Q: What does rev-vdW-DF2//r2SCAN+rVV10 give for the reaction O-[C3H9Si]* + Ru(EtCp)(NC4H4) → O-Ru(NC4H4)* + [C3H9Si]EtCp (Ru(EtCp)(NC4H4) = (ethylcyclopentadienyl)(pyrrolyl)ruthenium) at a full inhibitor layer of (dimethylamino)trimethylsilane (bound by SiMe3(NMe2) + H* → SiC3H9* + C2H7N; 0.7 per nm²) on methylated amorphous SiO2 (a model of SiOCH), with 2.8 Si-CH3 and 1.4 OH per nm² (1.45 nm² cell) (remark: not checked against measurements; a higher saddle may lie on the way; from a constrained structure, not a true saddle; one patch of a glass that a learned potential made; the slab may have a lower form)?
A: The transition-state energy relative to the separated reactants is 3.85 eV and the activation barrier relative to the adsorbed state is 4.46 eV.

Task: estimate the optB88-vdW//r2SCAN+rVV10 result for the reaction Mo(PhEt)2 → C16H19Mo* + H* (by C-H scission; Mo(PhEt)2 = bis(ethylbenzene)molybdenum) at a full inhibitor layer of butanethiol (bound by BuSH → C4H9* + S* + ½ H2; 2.7 per nm²) on pristine W(110) (1.48 nm² supercell) (remark: not checked against measurements; a structure isn't fully relaxed; an unconfirmed saddle; the inhibitors move aside, over an unknown barrier).
Answer: transition-state energy relative to the separated reactants 0.23 eV and ΔE_TS = E_TS(with inhibitor) − E_TS(without inhibitor), best site on each surface 3.12 eV

Q: What does optB88-vdW//r2SCAN+rVV10 give for the reaction [C5H7N2]* + Ru(tmm)(CO)3 → [C5H7N2]Ru(tmm)(CO)2* + CO (Ru(tmm)(CO)3 = tricarbonyl(trimethylenemethane)ruthenium) at a full inhibitor layer of 1,3-dimethylimidazol-2-ylidene (bound by IMe → C5H7N2* + ½ H2; 3.8 per nm²), less one molecule per cell, on pristine Ru(0001) (1.57 nm² supercell) (remark: not checked against measurements; the top may be a constrained point on the way into the layer)?
A: The transition-state energy relative to the separated reactants is 1.08 eV.

Q: What does rev-vdW-DF2 on r2SCAN+rVV10 geometries give for the reaction Al-O + NH3 → Al-NH2 + H-O of one molecule with one Al-O bond in glassy Al2O3 (for one 1.91 Å bond chosen as representative, with 5 O around the Al under attack and 4 Al around the leaving O, at 91°, 92° and 156° to the bond) (remark: barely checked against measurements; a learned potential made the glass; other bonds change too; probably about 0.2 eV too low, to judge by coupled cluster on molecules; the search is unsure in glasses with a metal; the attacked bond doesn't fully break)?
A: The barrier height ΔE‡ relative to the infinitely separated molecule and glass is 2.64 eV.

Q: What does HSE06-D3(BJ)//r2SCAN+rVV10 give for the reaction N-H* + Hf(NEtMe)4 → N-Hf(NEtMe)3* + HNEtMe (Hf(NEtMe)4 = tetrakis(ethylmethylamido)hafnium) at a full inhibitor layer of acetylacetone (enol) (bound by Hacac + NH2* → C5H7O2* + NH3; 3.4 per nm²) on amorphous Si3N4 with 4.3 NH2 and 4.3 NH per nm² (1.16 nm² cell) (remark: not checked against measurements; from a constrained structure, not a true saddle; its edge-sharing tetrahedra may be unusually reactive; one patch of a glass that a learned potential made; the slab has a lower form)?
A: The transition-state energy relative to the separated reactants is 7.17 eV, the activation barrier relative to the adsorbed state is 7.96 eV and the ΔE_TS = E_TS(with inhibitor) − E_TS(without inhibitor), best site on each surface is 8.07 eV.